Simulation summary

ωB97M-V/SMD//B3LYP-D4 predicts that the wet-etch step in which aqueous HF₂⁻ breaks the Si-N bond of the SiCN cluster model Si(CH₃)(NH₂)₂-NHSiH₃ (extra explicit waters: 3, etchant: 1 M, mechanism: associative, path: alternative to the lowest found) (remark: this method missed its lab check; ωB97M-V's Si-N barriers are far below those from measured etch rates) has a ΔG‡(25 °C, largest rise from reactants or any earlier minimum) of 79.9 kJ mol⁻¹.
r²SCAN gives an O vacancy holding one H in amorphous InGaZnO4 (charge -1, with H bonded to Ga at 1.52 Å, and 2.32 Å from the nearest O) (remark: a learned potential made the glass; this method's wavenumbers just missed their lab check) a highest hydrogen mode frequency, harmonic of 2086 cm⁻¹ and a Bader charge of the hydrogen atom of -0.35 e.
GGA-PBEsol predicts that polar orthorhombic (Pca21) Hf0.5Zr0.5O2 with Y on 6.25% of the cation sites, Ge on 3.12% of the cation sites and compensating vacancies on 1.56% of the O sites (stress-free, one quasi-random Zr15Hf14Y2GeO63 cell, uniform polarization reversal with oxygen crossing the cation planes, through Pbcm) (remark: the same calculation in r2SCAN+rVV10 missed its lab check; real films switch at far lower fields) has an intrinsic E_c from the steepest slope of the path (forward) of 18.8 MV/cm and an intrinsic E_c from the steepest slope of the path (backward) of 17.9 MV/cm.
ωB97M-V//ωB97X-D3(BJ) gives gaseous AlCl(SMe)⁺ (cation of: chloro(methanethiolato)aluminium) a ground-state 2S + 1 value of 1.
ωB97M-V//ωB97X-D3(BJ) predicts that gaseous AuF (name: gold monofluoride) (remark: not checked against measurements) has a VEA of 1.92 eV, an adiabatic EA of 2.04 eV and an anion vertical electron detachment energy (VEDE) of 2.25 eV.
r²SCAN+rVV10 gives a C atom (in C2H5S; bonded to 2 H, C and S) of the adsorbed product of the step OH* + EtSH → SEt* + H2O on hydroxylated monoclinic ZrO2(-111), with 4.5 bridging OH per nm² (coverage 0.75 per nm²) (remark: the product may have lower forms) a bonded C–H distance of 1.09 Å, a length of the C–C bond of 1.52 Å, a bonded C–S distance of 1.83 Å and a Δz above the uppermost heavy atom of the adsorbate-free surface of 1.7 Å.
rev-vdW-DF2 gives the surface reaction CH₂CH* + O* ⟶ C₂H₂* + OH* on the Ni(111) slab (remark: not checked against measurements) a reaction energy at infinite separation of the adsorbed species of -0.46 eV.
transition-state theory on ωB97M-V//r²SCAN+rVV10 predicts that the reaction CH3O3S* + H2 → MeSO3H + H* at a full inhibitor layer of methanesulfonic acid (bound by MeSO3H + OH* → CH3SO3* + H2O; 3.4 per nm²) on amorphous SiO₂ with 4.1 OH per 100 Å² of surface (supercell area 1.45 nm², p_gas = 10 Pa) (remark: r2SCAN+rVV10 missed its lab check on layers' densities and losses; one patch of a glass that a learned potential made; the slab has a lower form) has an Arrhenius activation energy of the surface reaction starting from the adsorbed state at 250 °C of 1.91 eV, a log k (base 10, k in s⁻¹) for the surface reaction from the adsorbed state at 250 °C of -8.5, a log10 of the reverse rate constant in s⁻¹ at 250 °C of 0.7, an E_a for desorption of the gaseous product (Arrhenius, 250 °C) of 0.66 eV, a log10(k_des/s⁻¹) of the gaseous product at 250 °C of 10.4 and a log10 of the reaction probability per surface collision at 250 °C of -21.0.
r²SCAN+rVV10 predicts that Pca2₁ Hf₀.₅Zr₀.₅O₂ with 12.5% Al on cation sites, compensated by vacancies on 3.12% of O sites (0 GPa, Hf₁₄Zr₁₄Al₄O₆₂ quasirandom supercell, single configuration) (remark: the polar phase is strongly distorted; a more distorted form of the stress-free polar phase is lower) has an average Bader charge of Al of 2.59 e, an average Bader charge of Hf of 2.72 e, an average Bader charge of Zr of 2.68 e and an average Bader charge of O of -1.39 e.
r²SCAN+rVV10 predicts that SiH2Cl2 adsorbed on bare GaN(10-10) (coverage 1.01 per nm², intact) (remark: not checked against measurements; at best metastable, as a reacted form is lower in r2SCAN+rVV10) has a ΔE_ads (negative means binding) of -0.75 eV.
harmonic transition-state theory on rev-vdW-DF2 gives the reaction Ru(tmm)(CO)2* → Ru(CO)2* + tmm* on Ru(0001) precovered with 9.8 O per nm² (1.02 nm² cell, tmm: trimethylenemethane) (remark: this method missed its lab check on clean surfaces' barriers; the layer rearranges into a higher form than its reference, and a lower one may exist; the barrier may be too low, as DFT didn't follow the whole path; DFT didn't follow the whole path) a log10 of the forward rate constant in s⁻¹ at 200 °C of -22.4, a log10 of the forward rate constant in s⁻¹ at 300 °C of -16.4, a log10 of the forward rate constant in s⁻¹ at 400 °C of -12.1 and a common logarithm of the rate constant of the back reaction in s⁻¹ per site, at 300 °C and unit coverages of -20.8.
r²SCAN+rVV10 predicts that a full inhibitor layer of pyrrole (bound by pyrrole → C4H4N* + ½ H2) on clean (100) surface of TiN (lateral cell area 1.78 nm², 3.9 molecules per square nanometre) has a mean C-Ti bond length to the surface of 2.60 Å, a mean N-Ti bond length to the surface of 2.07 Å, an average Bader charge on each molecule's largest adsorbed fragment of -0.59 e and a dipole moment change per cell with respect to the uninhibited surface (positive end outward = positive) of -1.67 e Å.